Computed values

Crystal  Symmetry  Case  Theory  Result  observed
AlP6N11  C2/m  -  r²SCAN+rVV10  computed band gap 2.72 eV  -
bismuth antimonate  Pnna, no. 52  -  HSE06 hybrid DFT  computed band gap 4.18 eV  -
TiSnF6 (titanium tin fluoride)  Fm-3m, no. 225  -  r2SCAN meta-GGA  shear modulus 15 GPa; Young's modulus 41 GPa  -
Ge5As2Te8  P-3m1, no. 164  -  r²SCAN+rVV10  density 6.33 g/cm³; energy above competing phases 37 meV/atom; cohesive energy 3.11 eV/atom  density = 6.3 g/cm³ (trigonal, X-ray density)
Sc2Te3  P21/m  -  r²SCAN+rVV10  mean surface energy of the equilibrium shape 0.47 J/m²; share of the equilibrium shape on its main form of face 27 %; flatness of the equilibrium shape 1.5; elongation of the equilibrium shape 1.08; sphericity of the equilibrium shape 0.87; formation energy of a 5 nm particle -1.292 eV per atom  -
AgBe2AlTe4 (silver beryllium aluminum telluride)  I-42m, no. 121  -  r²SCAN+rVV10  volume 26.2 Å³ per atom  -
Co2Ga4O9 (cobalt gallium oxide)  C2/m, no. 12  -  r²SCAN+U  mean surface energy of the equilibrium shape 0.93 J/m²; share of the equilibrium shape on its main form of face 50 %; flatness of the equilibrium shape 2; elongation of the equilibrium shape 1.04; sphericity of the equilibrium shape 0.76; formation energy of a 5 nm particle -1.725 eV per atom  -
TaTi3O3N  Amm2, no. 38  (010) facet  r2SCAN meta-GGA  work function 3.88 eV  -